Simulation summary

r2SCAN on HSE06 geometries predicts that the Y-Cl pair (YAl–ClO) in α-Al₂O₃ (space group No. 167) (charge 0, spin 1/2, about C1 symmetry, nucleus: O with 3 Al at 1.83 to 1.97 Å and 1 Y at 2.35 Å, 2.35 Å from the atom with the most spin) (remark: this charge is never the stable one; in a test radical the isotropic part was over 25% off the all-electron value) has a ¹⁷O Fermi contact term of -23.8 MHz and an anisotropic part b of the ¹⁷O hyperfine interaction (A∥ = a_iso + 2b) of -2.12 MHz.
DD-PBE0 on HSE06 geometries predicts that the vacancy-W pair (VO–WHf) in monoclinic HfO₂ (space group No. 14) (charge -1, spin 3/2, on the O site with 3 Hf at a mean 2.08 Å, about C1 symmetry, nucleus: O with 1 W at 2.13 Å and 3 Hf at 2.13 to 2.21 Å, 2.13 Å from the atom with the most spin) has a ¹⁷O Fermi contact term of -2.26 MHz, an anisotropic part b of the ¹⁷O hyperfine interaction (A∥ = a_iso + 2b) of 2.62 MHz, a ¹⁷O NQCC of -1.61 MHz and an atomic spin population (Voronoi partitioning) of 0.138 electrons.
hybrid DFT (HSE06) gives vanadium (V, which isn't a vacancy) on Ge's site in rutile GeO2 (space group P42/mnm) (charge -1, spin 1, about D2h symmetry, nucleus: O with 2 Ge at 1.84 Å and 1 V at 1.97 Å, 1.97 Å from the atom with the most spin, mean of 2 alike) a ¹⁷O Fermi contact term of 4.60 MHz, an anisotropic part b of the ¹⁷O hyperfine interaction (A∥ = a_iso + 2b) of 0.79 MHz, a ¹⁷O NQCC of 6.27 MHz, an EFG asymmetry parameter η of 0.56, an atomic spin population (Voronoi partitioning) of 0.005 electrons and a PAW-sphere s spin population of the atom of -0.001 electrons.
r2SCAN on HSE06 geometries predicts that the vacancy-Si pair (VO–SiY) in cubic Y₂O₃ (charge +2, spin 1/2, on the Y site with 6 O at a mean 2.28 Å, about C1 symmetry, nucleus: O with 1 Si at 1.68 Å and 3 Y at 2.51 to 2.80 Å, 4.21 Å from the atom with the most spin) (remark: in a test radical the isotropic part was over 25% off the all-electron value) has a ¹⁷O Fermi contact term of -12.1 MHz and an anisotropic part b of the ¹⁷O hyperfine interaction (A∥ = a_iso + 2b) of -2.01 MHz.
hybrid DFT (HSE06) gives substitutional Hg on the Ga site (HgGa) in beta-Ga₂O₃ (charge +1, spin 1, on the Ga site with 6 O at a mean 2.00 Å, about Cs symmetry, nucleus: O with 2 Ga at 1.83 Å and 1 Hg at 2.09 Å, 2.09 Å from the atom with the most spin) a ¹⁷O Fermi contact term of -33.6 MHz, an anisotropic part b of the ¹⁷O hyperfine interaction (A∥ = a_iso + 2b) of -14.3 MHz, a ¹⁷O NQCC of 8.60 MHz, an EFG asymmetry parameter η of 0.53, an atomic spin population (Voronoi partitioning) of 0.165 electrons and a PAW-sphere s spin population of the atom of 0.009 electrons.
PBEsol on HSE06 geometries predicts that the Sc-La pair (ScHf–LaZr) in ordered Hf₀.₅Zr₀.₅O₂ (space group No. 7) (polar orthorhombic phase, Hf and Zr in alternate (001) planes, charge -1, spin 1/2, about C1 symmetry, nucleus: O with 2 Zr at 2.04 to 2.17 Å and 1 Hf at 2.14 Å, 4.64 Å from the atom with the most spin) (remark: this charge is never the stable one) has a ¹⁷O Fermi contact term of -1.67 MHz, an anisotropic part b of the ¹⁷O hyperfine interaction (A∥ = a_iso + 2b) of -4.79 MHz, a ¹⁷O NQCC of 0.88 MHz and an atomic spin population (Voronoi partitioning) of 0.030 electrons.
r2SCAN on HSE06 geometries predicts that the Hf-As pair (HfSi–AsSi) in quartz (SiO₂) (space group No. 154) (charge 0, spin 1/2, about C1 symmetry, nucleus: O with 1 As at 1.72 Å and 1 Hf at 1.97 Å, 1.72 Å from the atom with the most spin) (remark: this charge is never the stable one; in a test radical the isotropic part was over 25% off the all-electron value) has a ¹⁷O Fermi contact term of -8.25 MHz and an anisotropic part b of the ¹⁷O hyperfine interaction (A∥ = a_iso + 2b) of -5.36 MHz.
hybrid DFT (HSE06) predicts that Rh on Zr's site in monoclinic ZrO2 (space group P21/c) (charge 0, spin 1/2, about C1 symmetry, nucleus: O with 1 Rh at 1.97 Å and 2 Zr at 2.17 to 2.21 Å, 1.97 Å from the atom with the most spin) has a ¹⁷O Fermi contact term of -8.46 MHz, an anisotropic part b of the ¹⁷O hyperfine interaction (A∥ = a_iso + 2b) of -18.0 MHz, a ¹⁷O NQCC of -6.08 MHz, an EFG asymmetry parameter η of 0.38, an atomic spin population (Voronoi partitioning) of 0.102 electrons and a PAW-sphere s spin population of the atom of 0.002 electrons.
PBEsol on HSE06 geometries predicts that Cu on Mg's site in MgO (space group Fm-3m) (charge +1, spin 1, about Oh symmetry, nucleus: O with 1 Cu at 2.03 Å and 5 Mg at 2.11 to 2.21 Å, 2.03 Å from the atom with the most spin, mean of 6 alike) has a ¹⁷O Fermi contact term of -17.9 MHz, an anisotropic part b of the ¹⁷O hyperfine interaction (A∥ = a_iso + 2b) of -13.4 MHz, a ¹⁷O NQCC of -4.36 MHz and an atomic spin population (Voronoi partitioning) of 0.160 electrons.
hybrid DFT (HSE06) predicts that Fe on Hf's site in HfSiO4 (space group I41/amd) (charge +1, spin 7/2, about C1 symmetry, nucleus: O with 1 Si at 1.69 Å and 1 Fe at 2.12 Å, 2.12 Å from the atom with the most spin) has a ¹⁷O Fermi contact term of -18.9 MHz, an anisotropic part b of the ¹⁷O hyperfine interaction (A∥ = a_iso + 2b) of -13.2 MHz, a ¹⁷O NQCC of -10.0 MHz, an EFG asymmetry parameter η of 0.77, an atomic spin population (Voronoi partitioning) of 0.719 electrons and a PAW-sphere s spin population of the atom of 0.020 electrons.
DD-PBE0 on HSE06 geometries predicts that the Mg-F pair (MgTi–FO) in rutile TiO₂ (charge 0, spin 1/2, about C1 symmetry, nucleus: O with 3 Ti at 1.92 to 2.05 Å, 2.77 Å from the atom with the most spin, mean of 2 alike) (remark: this charge is never the stable one) has a ¹⁷O Fermi contact term of -2.88 MHz, an anisotropic part b of the ¹⁷O hyperfine interaction (A∥ = a_iso + 2b) of -4.04 MHz, a ¹⁷O NQCC of 1.48 MHz and an atomic spin population (Voronoi partitioning) of 0.022 electrons.